DFT results

Within harmonic transition-state theory on rev-vdW-DF2, the reaction CH3OH* → CH3* + OH* on Rh(111) precovered with 6.0 CO per nm² (1.01 nm² cell) (remark: this method missed its lab check on clean surfaces' barriers) is found to have a log10(kf/s⁻¹) at 200 °C of -3.6, a log10(kf/s⁻¹) at 300 °C of -0.8, a log10(kf/s⁻¹) at 400 °C of 1.2, a log10 of the site-normalized backward rate constant in s⁻¹ at unit coverages, 300 °C of -0.3 and a log10 of the reactive sticking probability at 300 °C, assuming no blocking by the layer of -8.6.
Within harmonic transition-state theory on r2SCAN+rVV10//rev-vdW-DF2, the reaction Ru(Me-amd)2(CO)2* + H* → Ru(Me-amd)(CO)2* + HMe-amd* on Ru(10-11) (HMe-amd: N,N'-dimethylacetamidine, Me-amd: N,N'-dimethylacetamidinate) (remark: the same calculation in rev-vdW-DF2 missed its lab check on barriers; the saddle is only one stage's, and another may be higher; DFT didn't follow the whole path) is found to have a log10 of the forward rate coefficient in s⁻¹ per surface site at 200 °C, for unit coverages of the reactants of -6.7, a log10 of the forward rate coefficient in s⁻¹ per surface site at 300 °C, for unit coverages of the reactants of -3.1, a log10 of the forward rate coefficient in s⁻¹ per surface site at 400 °C, for unit coverages of the reactants of -0.6 and a log10 of the site-normalized backward rate constant in s⁻¹ at unit coverages, 300 °C of -8.4.
Within harmonic transition-state theory on RPBE//rev-vdW-DF2, the reaction acac* + N2H4* → Hacac* + NH2NH* on Mo(321) (Hacac: acetylacetone (enol), acac: acetylacetonate) is found to have a log10 of the forward rate coefficient in s⁻¹ per surface site at 200 °C, for unit coverages of the reactants of 0.1, a log10 of the forward rate coefficient in s⁻¹ per surface site at 300 °C, for unit coverages of the reactants of 2.3, a log10 of the forward rate coefficient in s⁻¹ per surface site at 400 °C, for unit coverages of the reactants of 3.8 and a log10 of the site-normalized backward rate constant in s⁻¹ at unit coverages, 300 °C of 2.2.
Within harmonic transition-state theory on r2SCAN+rVV10//rev-vdW-DF2, the dissociation of adsorbed TiNI into adsorbed TiN and I on N/Ti-terminated TiN(100) (remark: the same calculation in rev-vdW-DF2 missed its lab check on barriers; no saddle was found on the path) is found to have a log10(kf/s⁻¹) at 200 °C of 0.0, a log10(kf/s⁻¹) at 300 °C of 2.4, a log10(kf/s⁻¹) at 400 °C of 4.1 and a log10 of the site-normalized backward rate constant in s⁻¹ at unit coverages, 300 °C of 12.2.
the reaction CoCp(CO)2* → Co(cyclo[CCHCHCHCH])(CO)2* + H* on Co(0001) was studied in harmonic transition-state theory on rev-vdW-DF2 (remark: this method missed its lab check on barriers; a lower path, on which other bonds change too, may exist), where its log10(kf/s⁻¹) at 200 °C equals 6.0, its log10(kf/s⁻¹) at 300 °C equals 7.2, its log10(kf/s⁻¹) at 400 °C equals 8.2, its log10 of the site-normalized backward rate constant in s⁻¹ at unit coverages, 300 °C equals 4.8 and its log₁₀ of the surface reaction probability per collision from the gas phase at 300 °C equals 0.0.
Within harmonic transition-state theory on rev-vdW-DF2, the surface dissociation step CH3N* + * → CH3* + N* on Al/Co-terminated CoAl(110) (remark: this method missed its lab check on barriers) is found to have a log10(kf/s⁻¹) at 200 °C of -3.8, a log10(kf/s⁻¹) at 300 °C of -0.8, a log10(kf/s⁻¹) at 400 °C of 1.4 and a log10 of the site-normalized backward rate constant in s⁻¹ at unit coverages, 300 °C of -2.0.
the reaction Al(CH3)3Cl* + RhCl2* → Al(CH3)2Cl* + Rh(CH3)Cl2* on Al/Rh-terminated RhAl(110) was studied in harmonic transition-state theory on rev-vdW-DF2 (remark: this method missed its lab check on barriers; a pose with a barely broken bond is lower; the saddle is only one stage's, and another may be higher; DFT didn't follow the whole path), where its log10 of the forward rate coefficient in s⁻¹ per surface site at 200 °C, for unit coverages of the reactants equals 6.8, its log10 of the forward rate coefficient in s⁻¹ per surface site at 300 °C, for unit coverages of the reactants equals 8.0 and its log10 of the forward rate coefficient in s⁻¹ per surface site at 400 °C, for unit coverages of the reactants equals 8.9.
Within harmonic transition-state theory on optB88-vdW//rev-vdW-DF2, the reaction MoOBr2* → MoOBr* + Br* on Si-terminated tetragonal MoSi2(112) (remark: the same calculation in rev-vdW-DF2 missed its lab check on barriers; no saddle, as the path falls straight to the products) is found to have a log10(kf/s⁻¹) at 200 °C of 13.0, a log10(kf/s⁻¹) at 300 °C of 13.1, a log10(kf/s⁻¹) at 400 °C of 13.0 and a log10 of the site-normalized backward rate constant in s⁻¹ at unit coverages, 300 °C of 7.2.